vdW-DF-cx run on Ba₄Hf₂ZrTiS₁₂ (I4mm) (remark: doubtful: it includes the strain energy of another functional's geometry) finished: energy of mixing from Ba2HfTiS6 and Ba2HfZrS6 in the P4mm structure = 4.090 meV/atom